Calculated properties

According to r²SCAN, InCu2 in C2/c, #15 (+2.4% (010) biaxial strain) (remark: without LO-TO splitting) has a highest zone-center phonon frequency of 194 cm⁻¹. At the PET-OMAD-S+D3(BJ) (machine-learned potential) level, BeLiP in R-3m, #166 (remark: without LO-TO splitting) shows a highest zone-center phonon frequency of 561 cm⁻¹. According to PBEsol, CaRbCsBrI3 in Imm2, #44 (keeping the CsRbCaClI3 lattice) (remark: without LO-TO splitting) has a highest zone-center phonon frequency of 304 cm⁻¹. According to r²SCAN, Al2Pt2Rh in P-3m1, #164 (remark: without LO-TO splitting) has a highest zone-center phonon frequency of 348 cm⁻¹. According to PBEsol, SnY2Se in R-3m, #166 (remark: without LO-TO splitting) has a highest zone-center phonon frequency of 195 cm⁻¹. At the PBEsol level, ZrRu2Sn in Fm-3m (remark: without LO-TO splitting) shows a highest zone-center phonon frequency of 213 cm⁻¹. At the PET-MAD-S 1.6 (machine-learned potential) level, orthorhombic PdTi martensite (+1.2% (100) biaxial strain) (remark: without LO-TO splitting) shows a highest zone-center phonon frequency of 243 cm⁻¹. According to PBEsol, Sc2GeO in P6_3/mmc, #194 (remark: without LO-TO splitting) has a highest zone-center phonon frequency of 433 cm⁻¹. According to PBEsol, InAl4N5 in R3m (remark: without LO-TO splitting) has a highest zone-center phonon frequency of 839 cm⁻¹. At the PET-OMat-S (machine-learned potential) level, Ga3NPAs in P3m1, #156 (remark: without LO-TO splitting) shows a highest zone-center phonon frequency of 535 cm⁻¹. At the PBEsol level, AlZnCsF6 in P312, #149 (remark: without LO-TO splitting) shows a highest zone-center phonon frequency of 570 cm⁻¹. According to PET-OMat-S (machine-learned potential), Rb2RuClBr5 in I4mm (on the lattice of Cs2RuClBr5) (remark: without LO-TO splitting) has a highest zone-center phonon frequency of 282 cm⁻¹. According to HSE06, BiTl2OF5 in I4mm, #107 (keeping the Cs2BiOF5 lattice) (remark: without LO-TO splitting) has a highest zone-center phonon frequency of 690 cm⁻¹. According to r²SCAN, Sr2AgAu4Sb3 in P-4m2 (remark: without LO-TO splitting) has a highest zone-center phonon frequency of 175 cm⁻¹. According to PBEsol, Cd3Hg2S4Te in Imm2 (+3% biaxial strain in the (100) plane) (remark: doubtful: it relaxed to a cell whose proportions differ from the given one's by over 8%; without LO-TO splitting) has a highest zone-center phonon frequency of 260 cm⁻¹. According to r²SCAN, Sc4PSb3 in Cmmm (remark: without LO-TO splitting) has a highest zone-center phonon frequency of 274 cm⁻¹. According to PET-OMat-S (machine-learned potential), Mg3HgSeTe3 in P3m1, #156 (remark: without LO-TO splitting) has a highest zone-center phonon frequency of 287 cm⁻¹. At the HSE03 level, Cu2WTa in Pm, #6 (remark: without LO-TO splitting) shows a highest zone-center phonon frequency of 253 cm⁻¹. According to optPBE-vdW, CaAuAs in P-6m2 (+1.5% uniaxial strain along [1-100]) (remark: without LO-TO splitting) has a highest zone-center phonon frequency of 171 cm⁻¹. At the r²SCAN level, Mg2SrP2 in P-3m1, #164 (remark: without LO-TO splitting) shows a highest zone-center phonon frequency of 313 cm⁻¹. At the r2SCAN+D3(BJ) level, PtSnS2TeSe in C2/m, #12 (uniaxial strain ε = -2.4% along [010]) (remark: without LO-TO splitting) shows a highest zone-center phonon frequency of 314 cm⁻¹. According to r2SCAN+D3(BJ), SnNb2Se6 in P-3m1, #164 (remark: without LO-TO splitting) has a highest zone-center phonon frequency of 293 cm⁻¹. According to r2SCAN+D3(BJ), Ti3TeSe5 in P31m, #157 (remark: without LO-TO splitting) has a highest zone-center phonon frequency of 302 cm⁻¹. According to PBEsol, La2ZrScGe2 in Immm (remark: without LO-TO splitting) has a highest zone-center phonon frequency of 239 cm⁻¹.